Crystal, Symmetry, Case, Method, Result
BaCdSn, Imm2, -, r²SCAN, DOS within ~0.2 eV of E_F 0.179 states/eV per atom
Ba2MnO3, Immm, cell parameters taken from Sr2MnO3, HSE06, DOS within ~0.2 eV of E_F 0.084 states/eV per atom; spin polarisation near the Fermi level 38.39 %; largest on-site spin moment 3.041 Bohr magnetons
TaMo2W3, P4/mmm, cell parameters taken from TaNb2W3, HSE06, DOS within ~0.2 eV of E_F 0.331 states/eV per atom
SrCaPt2Ge6, Amm2, -, PBEsol, DOS within ~0.2 eV of E_F 0.309 states/eV per atom; modulus of rigidity (Hill average) 32.16 GPa; VRH-averaged elastic modulus E 86.34 GPa; Poisson's ratio (Voigt–Reuss–Hill average) 0.342; longitudinal wave velocity of the polycrystalline aggregate 4.107 km/s; polycrystalline transverse sound velocity 2.011 km/s
Mo4CoP, I422, -, r²SCAN, "DOS within ~0.2 eV of E_F 0.893 states/eV per atom; direction-averaged ω_p 2.743 eV; intraband plasma energy for polarisation parallel to the basal plane 2.698 eV; unscreened plasma frequency along c 2.829 eV; product of resistivity and electron mean free path, averaged over directions 16.37 10⁻¹⁶ Ω m²; (ρλ)_ab 16.75 10⁻¹⁶ Ω m²"
Ag6Si, C2/m, -, PBEsol, DOS within ~0.2 eV of E_F 0.247 states/eV per atom; modulus of rigidity (Hill average) 26.99 GPa; VRH-averaged elastic modulus E 75.21 GPa; Poisson's ratio (Voigt–Reuss–Hill average) 0.393; longitudinal wave velocity of the polycrystalline aggregate 3.958 km/s; polycrystalline transverse sound velocity 1.660 km/s
La3CoAl3Si2, P-62m, -, HSE06, DOS within ~0.2 eV of E_F 0.212 states/eV per atom
TiWSi, P4/nmm, -, PBEsol, DOS within ~0.2 eV of E_F 0.677 states/eV per atom